Calculated properties

r2SCAN, against HSE06's band edges run on SrCa2O3 (strontium calcium oxide) (P-3m1, trigonal), Ru interstitial (Ru_i) finished: donor transition level below the conduction band minimum = 2.06 eV, acceptor ionization energy = 3.87 eV, deepest defect level measured from the nearest band edge = 2.40 eV
r2SCAN+rVV10, against HSE06's band edges run on Sn3Ta2O8 (tin tantalum oxide) (C2/c, monoclinic), substitutional N on the O site (N_O) finished: donor transition level below the conduction band minimum = 2.01 eV, acceptor ionization energy = 0.66 eV, depth of the deepest nitrogen defect level = 0.66 eV
r2SCAN, against HSE06's band edges run on Zn2GaS3I (Pnma, orthorhombic), substitutional P on the S site (P_S) finished: donor transition level below the conduction band minimum = 2.28 eV, dopant acceptor level above the VBM = 1.29 eV, deepest defect level measured from the nearest band edge = 1.29 eV
r2SCAN, against HSE06's band edges run on Ca2Sc2O5 (calcium scandium oxide) (Cmcm, orthorhombic), H interstitial (H_i) finished: donor transition level below the conduction band minimum = 0.75 eV, acceptor ionization energy = 4.16 eV, deepest defect level measured from the nearest band edge = 0.75 eV, H⁺ interstitial formation energy at the top of the valence band (chemical potential from H2 gas) = -2.23 eV
r2SCAN+rVV10, against HSE06's band edges run on HgAlSiAs3 (C222, orthorhombic), H interstitial (H_i) finished: donor transition level below the conduction band minimum = 0.39 eV, acceptor ionization energy = 0.35 eV, deepest defect level measured from the nearest band edge = 0.35 eV, E_f(H_i⁺, EF = E_VBM) = 1.15 eV
r2SCAN+rVV10, against HSE06's band edges run on Bi7As9O24 (P1, triclinic), substitutional Ge on the As site (Ge_As) finished: donor transition level below the conduction band minimum = 1.76 eV, acceptor ionization energy = 1.97 eV, deepest defect level measured from the nearest band edge = 1.76 eV
r2SCAN+rVV10, against HSE06's band edges run on TeSe5 (C2), interstitial H finished: donor transition level below the conduction band minimum = 0.67 eV, acceptor ionization energy = 0.72 eV, deepest defect level measured from the nearest band edge = 0.67 eV, E_f(H_i⁺, EF = E_VBM) = 0.91 eV
r2SCAN+rVV10, against HSE06's band edges run on strontium thioindate (SrIn2S4) (I422, tetragonal), substitutional Cd on the In site (Cd_In) finished: donor transition level below the conduction band minimum = 2.32 eV, acceptor ionization energy = 0.93 eV, deepest defect level measured from the nearest band edge = 0.93 eV, E_peak of the acceptor emission = 1.87 eV, classical energy barrier to non-radiative capture at the defect = 1.44 eV
r2SCAN, against HSE06's band edges run on tetragonal SrTiO3 (I4/mcm), Al on Ti's site finished: donor transition level below the conduction band minimum = 2.89 eV, dopant acceptor level above the VBM = 0.49 eV, deepest defect level measured from the nearest band edge = 0.49 eV
r2SCAN, against HSE06's band edges run on In2SeS2 (Fddd, orthorhombic), substitutional Sn on the In site (Sn_In) finished: donor transition level below the conduction band minimum = 0.21 eV, acceptor ionization energy = 0.92 eV, deepest defect level measured from the nearest band edge = 0.21 eV
r2SCAN+rVV10, against HSE06's band edges run on HgBe4Te5 (I-4), interstitial H finished: donor transition level below the conduction band minimum = 1.65 eV, acceptor ionization energy = 0.90 eV, deepest defect level measured from the nearest band edge = 0.90 eV, E_f(H_i⁺, EF = E_VBM) = 1.26 eV
r2SCAN+rVV10, against HSE06's band edges run on CdSeS (P213), interstitial H finished: donor transition level below the conduction band minimum = 1.46 eV, acceptor ionization energy = 0.37 eV, deepest defect level measured from the nearest band edge = 0.37 eV, E_f(H_i⁺, EF = E_VBM) = 1.12 eV
r2SCAN, against HSE06's band edges run on bytízite (Cu3SbSe3), H interstitial (H_i) finished: donor transition level below the conduction band minimum = 0.77 eV, acceptor ionization energy = 0.55 eV, deepest defect level measured from the nearest band edge = 0.55 eV, E_f(H_i⁺, EF = E_VBM) = 1.10 eV
r2SCAN, against HSE06's band edges run on Ca3Al3TaSi2O14 (P321), interstitial H finished: donor transition level below the conduction band minimum = 2.09 eV, deepest defect level measured from the nearest band edge = 2.09 eV, acceptor ionization energy = 4.30 eV, H⁺ interstitial formation energy at the top of the valence band (chemical potential from H2 gas) = -2.47 eV
r2SCAN, against HSE06's band edges run on open-framework elemental silicon (Si24), H interstitial (H_i) finished: donor transition level below the conduction band minimum = 0.41 eV, deepest defect level measured from the nearest band edge = 0.41 eV, acceptor ionization energy = 0.63 eV, E_f(H_i⁺, EF = E_VBM) = 1.38 eV
r2SCAN, against HSE06's band edges run on ordered Hf0.5Zr0.5O2 (P-1, triclinic), Au interstitial (Au_i) finished: donor transition level below the conduction band minimum = 1.74 eV, deepest defect level measured from the nearest band edge = 2.10 eV, acceptor ionization energy = 3.63 eV
r2SCAN+rVV10, against HSE06's band edges run on Sc2TeI4 (C2/m), interstitial H finished: donor transition level below the conduction band minimum = 0.67 eV, acceptor ionization energy = 1.24 eV, deepest defect level measured from the nearest band edge = 0.67 eV, E_f(H_i⁺, EF = E_VBM) = 0.37 eV
r2SCAN, against HSE06's band edges run on BeSiN2 (P41212), interstitial Cu finished: donor transition level below the conduction band minimum = 1.42 eV, deepest defect level measured from the nearest band edge = 1.42 eV, acceptor ionization energy = 4.97 eV
r2SCAN, against HSE06's band edges run on double perovskite strontium aluminum tantalate (Fm-3m, cubic), substitutional N on the O site (N_O) finished: donor transition level below the conduction band minimum = 3.84 eV, acceptor ionization energy = 1.74 eV, depth of the deepest nitrogen defect level = 1.74 eV
r2SCAN, against HSE06's band edges run on phenacite (beryllium orthosilicate), Cl interstitial (Cl_i) finished: donor transition level below the conduction band minimum = 5.84 eV
r2SCAN+rVV10, against HSE06's band edges run on ZnGe2S3 (Imm2, orthorhombic), substitutional Ga on the Ge site (Ga_Ge) finished: donor transition level below the conduction band minimum = 1.26 eV, deepest defect level measured from the nearest band edge = 0.99 eV
r2SCAN, against HSE06's band edges run on Sr2P7Br (P213, cubic), H interstitial (H_i) finished: donor transition level below the conduction band minimum = 1.16 eV, deepest defect level measured from the nearest band edge = 1.16 eV, acceptor ionization energy = 1.68 eV
r2SCAN+rVV10, against HSE06's band edges run on HgZn2SiS5 (P1, triclinic), substitutional P on the S site (P_S) finished: donor transition level below the conduction band minimum = 2.09 eV, acceptor ionization energy = 1.00 eV, deepest defect level measured from the nearest band edge = 1.00 eV, E_peak of the acceptor emission = 1.91 eV, classical energy barrier to non-radiative capture at the defect = 2.32 eV
r2SCAN+rVV10, against HSE06's band edges run on ordered Hf0.5Zr0.5NCl (R3m, rhombohedral), substitutional C on the N site (C_N) finished: donor transition level below the conduction band minimum = 1.71 eV, acceptor ionization energy = 1.20 eV, deepest defect level measured from the nearest band edge = 1.20 eV, E_peak of the acceptor emission = 1.34 eV, classical energy barrier to non-radiative capture at the defect = 0.88 eV
r2SCAN+rVV10, against HSE06's band edges run on Cs4Mg3Cd3Te8 (I222), Na on Mg's site finished: donor transition level below the conduction band minimum = 2.21 eV, acceptor ionization energy = 0.71 eV, deepest defect level measured from the nearest band edge = 0.71 eV
r2SCAN, against HSE06's band edges run on CaSnTe2 (calcium tin telluride) (P4/mmm, tetragonal), H interstitial (H_i) finished: donor transition level below the conduction band minimum = 0.38 eV, deepest defect level measured from the nearest band edge = 0.17 eV, acceptor ionization energy = 0.17 eV, E_f(H_i⁺, EF = E_VBM) = 1.75 eV
a hydrogen-like model (on r2SCAN's band mass) run on ordered In0.5Ga0.25Al0.25As (I-4, tetragonal), substitutional Si on the Ga site (Si_Ga) (remark: a hydrogen-like estimate) finished: donor transition level below the conduction band minimum = 0.01 eV, deepest defect level measured from the nearest band edge = 0.01 eV
r2SCAN, against HSE06's band edges run on Al2Si2O7 (P21/c), interstitial F finished: donor transition level below the conduction band minimum = 5.25 eV, acceptor ionization energy = 1.91 eV, deepest defect level measured from the nearest band edge = 1.91 eV
r2SCAN, against HSE06's band edges run on barium metatantalate (BaTa2O6) (P-31m, trigonal), H interstitial (H_i) finished: donor transition level below the conduction band minimum = 1.87 eV, acceptor ionization energy = 4.07 eV, deepest defect level measured from the nearest band edge = 1.87 eV, H⁺ interstitial formation energy at the top of the valence band (chemical potential from H2 gas) = -2.33 eV
r2SCAN+rVV10, against HSE06's band edges run on ordered MgTe0.25Se0.75 (P-3m1, trigonal), H interstitial (H_i) finished: donor transition level below the conduction band minimum = 0.65 eV, acceptor ionization energy = 1.03 eV, deepest defect level measured from the nearest band edge = 0.65 eV, E_f(H_i⁺, EF = E_VBM) = 1.39 eV
r2SCAN, against HSE06's band edges run on calcite-type gallium orthoborate (R-3c, rhombohedral), O monovacancy (V_O) finished: donor transition level below the conduction band minimum = 2.89 eV, acceptor ionization energy = 5.61 eV, deepest defect level measured from the nearest band edge = 2.89 eV
r2SCAN, against HSE06's band edges run on Bi6SeO12 (R-3, rhombohedral), substitutional Pb on the Bi site (Pb_Bi) finished: donor transition level below the conduction band minimum = 1.88 eV, deepest defect level measured from the nearest band edge = 1.15 eV, acceptor ionization energy = 1.15 eV, classical energy barrier to non-radiative capture at the defect = 0.51 eV, E_peak of the acceptor emission = 1.30 eV